Task: estimate the MACE-MPA-0 (machine-learned potential) result for Li3Ag (Fm-3m) (+2.4% biaxial strain in the (001) plane, other dimensions held).
Answer: minimum optical phonon frequency ω_min at the Γ point (imaginary modes negative) 136.6 cm-1

Q: What does DFT-r2SCAN give for tetragonal CuInSe2 (P-4m2) (ε_biax = +2% in the (001) plane)?
A: The minimum optical phonon frequency ω_min at the Γ point (imaginary modes negative) is 46.43 cm-1.

Q: What does DFT-PBE give for Cd5SeTe4 (I4/mmm)?
A: The minimum optical phonon frequency ω_min at the Γ point (imaginary modes negative) is -34.27 cm-1.

Q: What does DFT-PBE give for trigonal CoCuSbP (P3m1)?
A: The minimum optical phonon frequency ω_min at the Γ point (imaginary modes negative) is 64.70 cm-1.

Q: What does Tersoff (force field) give for orthorhombic SiGe (Amm2)?
A: The minimum optical phonon frequency ω_min at the Γ point (imaginary modes negative) is 124.1 cm-1.

Task: estimate the revPBE result for AuCu2 (P-3m1) (-2% uniaxial strain along [0001]).
Answer: minimum optical phonon frequency ω_min at the Γ point (imaginary modes negative) 73.33 cm-1

Q: What does GFN1-xTB (tight binding) give for tetragonal In2AsP (P-4m2)?
A: The minimum optical phonon frequency ω_min at the Γ point (imaginary modes negative) is 33.30 cm-1.

Q: What does PET-MAD-S 1.6 (machine-learned potential) give for hexagonal Li2AgTaO4 (P-6m2)?
A: The minimum optical phonon frequency ω_min at the Γ point (imaginary modes negative) is -94.69 cm-1.

Q: What does PET-MAD-S 1.6 (machine-learned potential) give for rhombohedral Cd2WGeO6 (R3)?
A: The minimum optical phonon frequency ω_min at the Γ point (imaginary modes negative) is 91.23 cm-1.

Task: estimate the DFT-PBE result for InGa2PAs2 (P3m1) (+2% uniaxial strain along [11-20]).
Answer: minimum optical phonon frequency ω_min at the Γ point (imaginary modes negative) 45.42 cm-1

Task: estimate the SevenNet-l3i5 (machine-learned potential) result for trigonal Ag2GaAlO4 (P-3m1).
Answer: minimum optical phonon frequency ω_min at the Γ point (imaginary modes negative) 41.17 cm-1

Task: estimate the MACE-MPA-0 (machine-learned potential) result for NaMgGaO3 (C2/c).
Answer: minimum optical phonon frequency ω_min at the Γ point (imaginary modes negative) -102.0 cm-1

Q: What does MACE-MPA-0 (machine-learned potential) give for Ga2AlSb3 (Imm2)?
A: The minimum optical phonon frequency ω_min at the Γ point (imaginary modes negative) is 59.44 cm-1.

Q: What does PET-OMAD-S (machine-learned potential) give for rhombohedral Ag2Sb (R-3m)?
A: The minimum optical phonon frequency ω_min at the Γ point (imaginary modes negative) is 50.79 cm-1.

Task: estimate the DFT-PBE result for tetragonal In5P3As2 (I-4m2).
Answer: minimum optical phonon frequency ω_min at the Γ point (imaginary modes negative) 37.59 cm-1

Task: estimate the r2SCAN+D4 result for wurtzite AlN (P63mc) (at 9 GPa).
Answer: minimum optical phonon frequency ω_min at the Γ point (imaginary modes negative) 249.9 cm-1, mean high-frequency relative permittivity 4.132, polarization-averaged long-wavelength refractive index 2.033 and birefringence Δn (n_e − n_o) 0.049
In the lab, AlN (P63mc) at ambient pressure shows an electronic permittivity of 4.6 and a refractive index of 2.15 (infrared).